{"formula": "Mn adatom on Au(100)", "xc": "transition-state theory on RPBE with r2SCAN+rVV10's prefactor", "remark": "the same calculation in r2SCAN+rVV10 missed its lab check on barriers; the prefactor is assumed, and may be tenfold off", "surface exchange rate per path for the adatom at 25 °C [s⁻¹]": 1.3e+11}
{"formula": "a single Co adatom on Ta(110) with Mo in a quarter of its top layer", "xc": "transition-state theory on PBEsol with r2SCAN+rVV10's prefactor", "remark": "not checked against measurements; functionals disagree on its spin; the added element's arrangement is assumed; the prefactor is assumed, and may be tenfold off", "surface exchange rate per path for the adatom at 25 °C [s⁻¹]": 2.4e-06, "surface exchange rate per path for the adatom at 100 °C [s⁻¹]": 0.010, "surface exchange rate per path for the adatom at 250 °C [s⁻¹]": 140, "surface exchange rate per path for the adatom at 400 °C [s⁻¹]": 28000}
{"formula": "a single Al adatom on Cu(110) under 1.5% of biaxial tension", "xc": "transition-state theory on RPBE with r2SCAN+rVV10's prefactor", "remark": "not checked against measurements; the prefactor is assumed, and may be tenfold off; only a scale, as the barrier is under 3 kT", "surface exchange rate per path for the adatom at 400 °C [s⁻¹]": 1.7e+11}
{"formula": "isolated Co adatom on one Au layer pseudomorphic with Ru(0001)", "xc": "transition-state theory on RPBE with r2SCAN+rVV10's prefactor", "remark": "not checked against measurements; the added element's arrangement is assumed; the prefactor is assumed, and may be tenfold off", "surface exchange rate per path for the adatom at 25 °C [s⁻¹]": 42000, "surface exchange rate per path for the adatom at 100 °C [s⁻¹]": 1.5e+06}
{"formula": "a single Co adatom on Al(111) with Mn in a quarter of its top layer", "xc": "transition-state theory on PBEsol", "remark": "not checked against measurements; the adatom is metastable, as it's lower once it enters or rearranges the surface; the adatom is partly embedded, or the surface buckles under it; functionals disagree on its spin; the added element's arrangement is assumed; the prefactor is assumed, and may be tenfold off", "surface exchange rate per path for the adatom at 25 °C [s⁻¹]": 1.7e+10, "surface exchange rate per path for the adatom at 100 °C [s⁻¹]": 6.9e+10, "surface exchange rate per path for the adatom at 250 °C [s⁻¹]": 3.7e+11}